Ba$_{4}$SrNb$_{3}$O$_{12}$ [Im-3m, no. 229]; r2SCAN meta-GGA; plasma frequency: 1.57 eV; rms Fermi velocity: 2.34 ×10⁵ m/s; resistivity times mean free path: 48.0 ×10⁻¹⁶ Ω m²; spin polarisation of current: 90 %
BaSrZn [P4/nmm, no. 129]; r2SCAN+rVV10; electrons per atom (filled shells, Ba 5p): 6.0; band centre from the Fermi level (filled shells, Ba 5p): -14.26 eV; electrons per atom (filled shells, Zn 3d): 10; band centre from the Fermi level (filled shells, Zn 3d): -7.09 eV
MgInBi$_{2}$ [P4/mmm, no. 123]; r2SCAN+rVV10; elastic constant (C11): 64.2 GPa; elastic constant (C12): 40.7 GPa; elastic constant (C13): 39.3 GPa; elastic constant (C33): 43.5 GPa; elastic constant (C44): 11.3 GPa; elastic constant (C66): 1.9 GPa
Ca$_{2}$LaAlO [P4/mmm, no. 123]; r2SCAN meta-GGA; electrons per atom (filled shells, O 2p): 5.1; band centre from the Fermi level (filled shells, O 2p): -5.43 eV
YHfIr [Pnma]; r2SCAN meta-GGA; interband ε2 (0.5 eV): 66; interband ε2 (0.75 eV): 36; interband ε2 (1 eV): 21; interband ε2 (1.25 eV): 17; interband ε2 (1.5 eV): 17; interband ε2 (2 eV): 16
Sr$_{2}$Eu(AsO$_{4}$)$_{2}$ [R-3m, no. 166]; r2SCAN meta-GGA; states at the Fermi level per eV per atom of its element (Sr 4d): 0.00; states at the Fermi level per eV per atom of its element (Eu 5d): 0.00; states at the Fermi level per eV per atom of its element (Eu 4f): 0.68; states at the Fermi level per eV per atom of its element (As 4s): 0.00; states at the Fermi level per eV per atom of its element (As 4p): 0.00; states at the Fermi level per eV per atom of its element (O 2p): 0.001
SrLaIr [P21/m]; r2SCAN meta-GGA; volume: 32.1 Å³/atom
CeUCl$_{6}$ [P-6, no. 174]; HSE06 hybrid DFT; sizes of the largest moments within atomic spheres (U): 2.77 μB; sizes of the largest moments within atomic spheres (Ce): 0.98 μB